First-principles data

| Crystal | Symmetry | System | Method | Remark | Result |
|---|---|---|---|---|---|
| V_O near the a-HfO₂/a-InGaZnO₄ interface | - | 2.4 Å from interface 1 on the amorphous InGaZnO₄ side | HISS | one site in one model; shallow levels aren't counted; includes a wider rearrangement of the stack; a lower structure may be missing | only stable charge state within the gap of amorphous InGaZnO₄ 2 e |
| transition structure for formation of GaHF₂ and SiH₃SiH₂F via gas-phase ligand exchange of GaF₃ with Si₂H₆ | - | reaction path with 2S+1 = 1 | ωB97X-D3(BJ) | - | forming Si–F bond length 1.96 Å; Mayer bond index for the forming Si-F bond 0.47 |
| cleavage of free SbH₂(NH₂)⁺ into SbH₂ and NH₂ with the charge remaining on SbH₂ | - | - | ωB97M-V//ωB97X-D3(BJ) | not checked against measurements | reaction energy for dissociation at 0 K 2.61 eV |
| aqueous-phase oxidation of GeH₂(OH)-SnH₃ (a cluster representing GeSn) at the Ge-Sn bond by the HO₂⁻ ion | - | oxidation in a single elementary step, 1 molar etchant, 3 more waters included explicitly | PBE0-D3(BJ)/SMD//B3LYP-D4 | this method missed its lab check | Gibbs free energy of the reactant complex relative to the separated reactants at 25 °C 8.7 kJ mol⁻¹; Gibbs energy of the transition state relative to the separated reactants (Ge-O forms, Sn-O forms, Ge-Sn breaks, O-O breaks and H transfer, 25 °C) 55.1 kJ/mol; free energy of the product complex with respect to the isolated reactants at 25 °C -325.3 kJ mol⁻¹ |
| monoclinic IGZO (InGaZnO₄) | P2/m, monoclinic | Hf_In-Oᵢ associate, Ga and Zn ordered in rows, charge +2, spin 1/2, on the In site with 6 O at a mean 2.19 Å, about Cs symmetry, nucleus: In with 6 O at 2.09 to 2.27 Å, 2.98 Å from the atom with the most spin, mean of 2 alike | DD-PBE0 on HSE06 geometries | - | e²Qq/h of ¹¹⁵In 181 MHz; net spin within the atom's Voronoi cell 0.005 electrons |
| reaction MoCp(CO)2* → Mo(CO)2* + (Cp)* on Mo(110) precovered with 11.4 O per nm² | - | simulation cell of 1.75 nm² in the surface plane | rev-vdW-DF2 | this method missed its lab check on clean surfaces' barriers; the layer has a lower arrangement that the search missed; the barrier may be far too high, as the path may not begin at the reactant's lowest pose; the clean surface's cell may differ in width | transition-state destabilisation relative to the clean surface, both energies referenced to the gas (positive = less stable) 4.09 eV |
| α-aluminium oxide | - | point defect Cu_Al, charge +1, spin 1/2, about C1 symmetry, nucleus: O with 3 Al at 1.88 to 1.98 Å and 1 Cu at 1.99 Å, 1.99 Å from the atom with the most spin | r2SCAN on HSE06 geometries | in a test radical the isotropic part was over 25% off the all-electron value | ¹⁷O A_iso -47.3 MHz; oxygen-17 anisotropic hyperfine constant b, defined by A∥ = a + 2b -29.1 MHz |
| gas-phase ligand-exchange reaction WOCl₄ + SiH₂I₂ → WOCl₃I + SiH₂ClI | - | - | ωB97M-V//ωB97X-D3(BJ) | not checked against measurements | enthalpy of reaction at 298 K -3.4 kJ mol⁻¹; Gibbs free energy change for the reaction at 100 °C and 1 bar -10.0 kJ mol⁻¹; Gibbs free energy change for the reaction at 200 °C and 1 bar -11.8 kJ mol⁻¹; Gibbs free energy change for the reaction at 300 °C and 1 bar -13.5 kJ mol⁻¹; Gibbs free energy change for the reaction at 400 °C and 1 bar -15.3 kJ mol⁻¹ |
| monoclinic gallia | - | point defect Pt_Ga, 6-fold O-coordinated Ga site, mean distance 2.00 Å, total magnetic moment 0 μB for q = +1 and 1 μB for q = 0 | DD-r2SCAN | such values missed their lab check | optical ionization energy (vertical) for electron detrapping from charge 0 3.15 eV |
| orthorhombic Pca2₁ HfO₂ | - | (001)-oriented film, ε = -1% (biaxial), monodomain, x1 along the long cell axis, x3 along P referenced to fluorite | r2SCAN+rVV10 | not checked against measurements | elastic tensor component C11 455 GPa; elastic tensor component C22 427 GPa; elastic tensor component C33 425 GPa; elastic tensor component C23 146 GPa; elastic tensor component C13 136 GPa; elastic tensor component C12 186 GPa |
| amorphous SiCN:H with a hydrogen content of 21 at.% (simulation cell Si₄₆N₃₂C₂₆H₂₈) | - | one Kr atom | transition-state theory on PBE0-D3(BJ) on r2SCAN+rVV10 geometries | not checked against measurements; the glass is a bond-switching model; uncertain by an order of magnitude or more; a real film may be far more permeable | base-10 logarithm of the dilute-gas permeability P in mol/(m s Pa) at 25 °C, median across 5 cells -69.4; base-10 logarithm of the dilute-gas permeability P in mol/(m s Pa) at 200 °C, median across 5 cells -49.1; base-10 logarithm of the dilute-gas permeability P in mol/(m s Pa) at 400 °C, median across 5 cells -38.8 |
| rearranged OH-bearing amorphous SiO₂ surface at an adsorbed HCl coverage of 4.1 nm⁻² | - | lateral cell area of 1.45 nm² | r2SCAN+rVV10 | a rebuilt layer, which a real surface needn't reach; from a provisional projection; one patch of a glass that a learned potential made | mean ICOHP of the intact Si–O back bonds before modification, for surface Si bonded to 1 Cl of the added atoms -8.39 eV; post-modification mean ICOHP of surviving back bonds to O at surface Si bonded to 1 added Cl -9.06 eV |
| cubic metallic rhodium (Rh) | Fm3̄m, cubic | randomly placed interstitial C atoms, 5.8 defects per 100 lattice sites | PBEsol | - | DOS at EF 1.3 states/(eV atom) |
| one Ne atom on free-standing graphene with a six-atom hole (one ring) | - | at the maximum of the minimum-energy path through the sheet | r2SCAN+rVV10 | - | distance d from the membrane midplane 0.04 Å; in-plane distance from the defect centre 0.00 Å; AIM atomic charge q(Ne) -0.04 e; minimum interatomic distance d_min between guest neon and the sheet's carbon 2.93 Å; aperture widening (avg. in-plane shift of nearest atoms away from guest) 0.01 Å; maximal single-atom displacement in the host sheet 0.01 Å |
| Cu(C2H4) adsorbed on Al-terminated θ-CuAl2(001) | - | - | rev-vdW-DF2 | this method missed its lab check; some starts fell apart, so it may be short-lived | formation energy relative to Cu(s), CH₄(g) and H₂(g) 1.75 eV |
| tetragonal zirconium oxide (ZrO₂) | P4₂/nmc, tetragonal | point defect Feᵢ, at the chemical-potential limit giving the lowest formation energy, Δμ(Fe) = 0 eV (elemental reference) | r2SCAN with HSE06 band edges | a lower state may be missing; an unsure finite-size correction; not checked against measurements | E_f(q = +6, EF = E_VBM) -11.55 eV |
| diamond cubic Si | Fd-3m | interstitial Ta, charge +1, spin 1, about C3v symmetry, nucleus: Si with 4 Si at 2.34 to 2.35 Å, 4.54 Å from the atom with the most spin, mean of 6 alike | HSE06 | the ground state is unsure; sensitive to the k-mesh | net spin within the atom's Voronoi cell 0.005 electrons; Ns↑ − Ns↓ in the atom's PAW sphere 0.001 electrons; d-orbital spin population in the atom's PAW sphere 0.001 electrons |
| amorphous InGaZnO_x (In/Ga/Zn molar ratio 3/1/1) | - | O atom (bonded to 2 In and 2 Zn; 2.59 Å from the defect) at an O vacancy holding one H (charge +1; as H on metal; the missing O was bonded to 2 In and 1 Zn; nearest metals In at 1.8 Å, Zn at 1.9 Å, In at 2.1 Å, In at 3.3 Å and Zn at 3.4 Å) | r²SCAN | such values missed their lab check; a learned potential made the glass; includes a lasting rearrangement of the glass; the sign means little, as η is near 1 | ¹⁷O C_Q -2.31 MHz; electric field gradient asymmetry parameter 0.99 |
| NaTl | Fd-3m | r2SCAN structure | r2SCAN + Boltzmann transport with a constant mean free path | this method missed its lab check; the lattice has imaginary phonons at 295 K in one or more functionals | ordinary Hall effect (OHE) coefficient at 295 K (weak field, negative for electrons) -8.62 ×10⁻¹⁰ m³/C |
| tungstenite (tungsten disulphide) | P6₃/mmc, hexagonal | point defect Cuᵢ, at the chemical-potential limit giving the lowest formation energy, Δμ(Cu) = 0 eV (elemental reference) | r2SCAN+rVV10 with HSE06 band edges | a lower state may be missing; not checked against measurements | E_f(q = +1, EF = E_VBM) 0.47 eV; E_f(q = -1, EF = E_VBM) 3.91 eV; energy of defect formation with the Fermi level at the gap centre 1.26 eV |
| elementary step CH₃C(CH)CC(CH)CH₃* + O* → CH₃C(C)CC(CH)CH₃* + OH* on Ru(101̄1) | - | - | rev-vdW-DF2 | close to its periodic image, so may depend on the cell's size | transition-state C–H bond length for the bond being broken 1.33 Å; H-O separation at the saddle point for the nascent bond 1.34 Å; magnitude of the imaginary frequency at the transition state in the rigid-slab approximation 1448 cm⁻¹; net adsorbate charge at the transition state from Bader analysis -1.58 e; zero-point energy contribution to the forward activation barrier -0.15 eV |
| amorphous Ga-Zn oxide (Ga:Zn = 2:1) | - | hydroxyl's H at interstitial H (charge +1) | LAK on r2SCAN geometries | such values missed their lab check, which had only other elements; a learned potential made the glass; some sites include a lasting rearrangement of the glass | magnitude of the ²H NQCC C_Q, 6-site average 0.184 MHz; ²H quadrupole coupling e²qQ/h (C_Q), smallest magnitude among 6 sites 0.102 MHz; ²H C_Q magnitude (max. of 6 sites) 0.241 MHz; spread (1 s.d.) in the absolute value of the nuclear quadrupole coupling constant C_Q of ²H among 6 sites 0.051 MHz |
| TiO₂ in the rutile structure with Al on 2 of the Ti sites and 1 O site left vacant in 8 formula units | - | (110) film, biaxial strain ε = +1%, minimum-energy configuration among those sampled, Cm space group, ideal rutile coordinates with a ≤ b | LDA | not checked against measurements; undoped rutile TiO2 comes out much too soft; includes local shifts around the defects | average Ti polar off-centering along a 0.026 Å; average b-axis polar displacement of titanium atoms 0.026 Å; mean Ti polar displacement along the c axis 0.053 Å |
| β-silicon nitride | P6₃/m, hexagonal | point defect N_Si, charge +2, spin 1/2, about Cs symmetry, nucleus: N with 2 Si at 1.72 Å, with the most spin | r2SCAN on HSE06 geometries | in a test radical the isotropic part was over 25% off the all-electron value | a_iso(¹⁴N) 46.9 MHz; nitrogen-14 anisotropic hyperfine parameter (A∥ − a)/2 36.9 MHz |